Within ωB97M-V//r2SCAN+rVV10 with a CCSD(T) cluster correction, the reaction O-SiMe3* + BCl3 → O-BCl2* + SiMe3Cl (inhibitor's displacement; following O-H* + SiMe3(NMe2) → O-SiMe3* + HNMe2; the grafted Si is bonded to one O of the surface) on α-cristobalite SiO$_2$(101) terminated by 4.9 non-geminal single silanol groups per nm² (1.63 nm² slab cell) (remark: not checked against measurements) is found to have an activation energy from the adsorbed state of 1.78 eV, a transition-state energy relative to the separated reactants of 1.14 eV, a reverse barrier height with respect to the products in their adsorbed state of 1.98 eV and an E$_a$,overall incl. desorption (largest energy increase from any state to a later one) of 1.78 eV.